Simulation summary

| Compound | Functional | Remark | Result |
|---|---|---|---|
| V_O in a-In-Sn-O (In:Sn = 5:1) | HISS | a learned potential made the glass; leaves out levels buried in the valence band; some of its traps are shallow in r2SCAN, and may ionise in a larger cell | inter-site standard deviation of the occupied defect-state Kohn-Sham eigenvalue, charge 0 0.32 eV |
| an O vacancy holding one H in amorphous In-Sn oxide (In:Sn = 9:1) | HISS | a learned potential made the glass; not checked against measurements; leaves out levels buried in the valence band; some of its traps are shallow in r2SCAN, and may ionise in a larger cell | inter-site standard deviation of the occupied defect-state Kohn-Sham eigenvalue, charge -1 0.34 eV |
| O vacancy in amorphous In-Ga-Sn-Zn oxide (In:Ga:Sn:Zn = 2:1:1:2) | HSE06 hybrid DFT | a learned potential made the glass; probably too shallow; leaves out levels buried in the valence band; some of its traps are shallow in r2SCAN, and may ionise in a larger cell | inter-site standard deviation of the occupied defect-state Kohn-Sham eigenvalue, charge 0 0.31 eV |
| H_O in a-InWO (In:W = 5:1) | HSE06 (relaxed in HSE06) | a learned potential made the glass; not checked against measurements; leaves out levels buried in the valence band; some of its traps are shallow in r2SCAN, and may ionise in a larger cell | inter-site standard deviation of the occupied defect-state Kohn-Sham eigenvalue, charge -1 0.33 eV |
| interstitial H in amorphous In-Ga-Sn oxide (In:Ga:Sn = 1:1:1) | DD-PBE0 | a learned potential made the glass; not checked against measurements; leaves out levels buried in the valence band; some of its traps are shallow in r2SCAN, and may ionise in a larger cell | spread (standard deviation) across sites of the occupied Kohn–Sham defect state for a hydroxyl next to two trapped electrons, charge state -1 0.48 eV |
| H interstitial in amorphous In-Nb-O (In:Nb = 5:1) | DD-PBE0 | a learned potential made the glass; not checked against measurements; leaves out levels buried in the valence band; some of its traps are shallow in r2SCAN, and may ionise in a larger cell | spread (standard deviation) across sites of the occupied Kohn–Sham defect state for a hydroxyl next to two trapped electrons, charge state -1 0.30 eV |
| one H atom captured in an O vacancy in a-InGaSnO_x (In:Ga:Sn = 4:1:1) | HSE06 hybrid DFT | a learned potential made the glass; not checked against measurements; leaves out levels buried in the valence band; some of its traps are shallow in r2SCAN, and may ionise in a larger cell | inter-site standard deviation of the occupied defect-state Kohn-Sham eigenvalue, charge -1 0.32 eV |